Computed values

When MgTi2N3 (P-3m1) is calculated with r2SCAN, for its lowest face, the surface energy is 1.33 J/m² and the work function is 2.97 eV.

We ran r2SCAN, for its lowest face on orthorhombic strontium pyroniobate (#36) and found that its surface energy is 0.46 J/m² and its ionisation energy of the face is 6.85 eV.

When monoclinic Ta₂₁Se₄S₃ (#8) is calculated with r2SCAN, for its lowest face, the surface energy is 0.26 J/m² and the work function is 3.48 eV.

When cubic Ac₂GaAlO₆ (#225) is calculated with r2SCAN, for its lowest face, the surface energy is 1.45 J/m² and the ionisation energy of the face is 5.26 eV.

We ran r2SCAN+rVV10, for its lowest face on tetragonal KLaCo₃Ge₃ (#129) and found that its surface energy is 0.13 J/m² and its work function is 2.21 eV.

We ran r2SCAN, for its lowest face on tetragonal Ti₄MoB₂HTe (#140) and found that its surface energy is 1.09 J/m² and its work function is 3.77 eV.

When tetragonal AuInTe₂ (#122) is calculated with r2SCAN+rVV10, for its lowest face, the surface energy is 0.32 J/m² and the ionisation energy of the face is 4.99 eV.

We ran r2SCAN+rVV10, for its lowest face on rhombohedral LiMg₂AlTeSe₃ (#166) and found that its surface energy is 0.15 J/m².